First-principles data

PBE0-D3(BJ)//ωB97X-D3(BJ) run on the gas-phase dissociative ionization e⁻ + Mo(CF3)Cl5 → Mo(CF3)Cl4⁺ (rearranged) + Cl + 2 e⁻ (remark: not checked against measurements) finished: 0 K thermochemical threshold energy = 9.72 eV
r2SCAN meta-GGA run on P at the Σ5 (001) twist grain boundary in fcc Rh, most stable interstitial site, one solute atom per 0.72 nm² (remark: this method missed its lab check) finished: E_seg vs. substitutional solute in bulk Rh (E_seg < 0: segregation favored) = -1.27 eV
r2SCAN+rVV10 run on Ru(0001)-(2×2) with 0.25 ML of O in hcp sites, I atom (bonded to Ti, and to 3 Ru of the surface; one of 2 alike) of intact adsorbed TiI4, coverage 0.99 per nm² (remark: partly dissociated, with a bond stretched by over 18%; at best metastable, as a reacted form is lower; a bond of the surface opens) finished: internuclear distance of the iodine-titanium bond = 2.94 angstrom, length of the shortest bond from iodine to surface ruthenium = 2.76 angstrom, maximum bond length r_max(I–Ru_surf) = 2.93 angstrom, height along the surface normal, measured from the adsorbate-free slab's topmost heavy atom = 1.2 angstrom
DFT (PBEsol) run on 180° wall between polar domains on the (21-30) plane of wurtzite AgI, an IDB* with a kink every 2½ cells, whose step moves those kinks, at +3% biaxial strain across the polar axis (remark: not checked against measurements) finished: σDW = 33.8 mJ/m², ΔE‡ for a one-step displacement of the whole domain wall, per wall area = 19.8 mJ/m², polarisation change across the domain wall = 39.2 μC/cm2